Computed values

1. free-standing (011) slab of monoclinic (P21/c) ZrO2 with 8 cation layers, 3 HF(ads) per side per cell, cell area 38 Å²: one-shot HSE06 on r2SCAN+rVV10 orbitals and geometries (remark: this method missed its lab check; sensitive to the arrangement of H; the k-mesh can miss a band edge) bulk-referenced ionization potential (average of the two surfaces) 8.57 eV
2. free-standing (010) slab of monoclinic (P21/c) HfO2 with 6 cation layers, uncovered surfaces, 1×2 periodic cell: r2SCAN+rVV10 (remark: the same calculation in HSE06 missed its lab check; the k-mesh can miss a band edge) bulk-referenced ionization potential (average of the two surfaces) 8.27 eV
3. free-standing (001) slab of monoclinic (P21/c) Hf0.5Zr0.5O2 with 12 cation layers, interleaved Hf and Zr atomic planes, adsorbate-free: one-shot HSE06 on r2SCAN+rVV10 orbitals and geometries (remark: not checked against measurements; the k-mesh can miss a band edge) ionization energy (IE) on the side with the higher vacuum energy 8.08 eV, IP (surface with the lower vacuum level) 7.79 eV, depth of the conduction band minimum below the higher of the two surface vacuum levels 3.19 eV, electron affinity of the surface with the lower vacuum level 2.90 eV, computed band gap E_g (counting any surface states) 4.9 eV